According to r2SCAN+rVV10, Sn2HgCa3As2Se2 (P-3m1, #164) has a volume of 27.0 Å^3/atom.
At the r2SCAN level, Ga2GeO5 (P-1, #2) shows a volume of 10.6 Å^3/atom.
At the r2SCAN level, TaCeBaKO6 (F-43m, #216) shows a volume of 15.2 Å^3/atom.
At the r2SCAN level, Ta16CuS4 (P-42m) shows a volume of 17.4 Å^3/atom.
According to r2SCAN+rVV10, Cs2Ge2Se5 (I-42m, #121) has a volume of 35.7 Å^3/atom.
According to r2SCAN+U, FeMnNaO4 (P-1, #2) has a volume of 11.8 Å^3/atom.
At the r2SCAN+rVV10 level, CsMgBi (P63/mmc) shows a volume of 42.4 Å^3/atom.
At the r2SCAN+rVV10 level, Y2O2(SO4) (C2/c) shows a volume of 11.6 Å^3/atom.
At the r2SCAN level, Mo2ZnO4 (F-43m, #216) (no spin) shows a volume of 11.1 Å^3/atom.
At the HSE06 level, BiLaO3 (Pnma, #62) shows a volume of 16.4 Å^3/atom.
According to r2SCAN, Ti7CoO16 (P21/m, #11) has a volume of 11.2 Å^3/atom.
According to HSE06, Sc8V7O32N (I-42m, #121) has a volume of 11.4 Å^3/atom.
According to r2SCAN+rVV10, RbCsC2O4 (Pnma, #62) has a volume of 16.8 Å^3/atom.
At the PBEsol level, Pt2TiMg (Fm-3m, #225) shows a volume of 15.4 Å^3/atom.
At the HSE06 level, CuGaOS (P21/c) shows a volume of 17.2 Å^3/atom.
At the HSEsol level, ZnLa2O2Te2 (P-4m2, #115) shows a volume of 22.9 Å^3/atom.
At the r2SCAN+rVV10 level, Zn8Cd7GdAsTe7Se8 (Cm, #8) shows a volume of 28.1 Å^3/atom.
At the r2SCAN+rVV10 level, Ga12La5SrBa2 (Pmm2, #25) shows a volume of 27.0 Å^3/atom.
According to r2SCAN, InPt4La (F-43m, #216) has a volume of 19.0 Å^3/atom.
According to r2SCAN, UOCl4 (I4/m, #87) has a volume of 28.8 Å^3/atom.
According to r2SCAN, PdW2 (C2/m, #12) has a volume of 15.6 Å^3/atom.
According to r2SCAN, pyrochlore Hf2La2O7 has a volume of 14.2 Å^3/atom.
At the r2SCAN level, Mo6MgS8 (P1, #1) shows a volume of 18.6 Å^3/atom.
At the r2SCAN+rVV10 level, Ta3Ir4Al2Sb3 (P4/mmm) shows a volume of 17.3 Å^3/atom.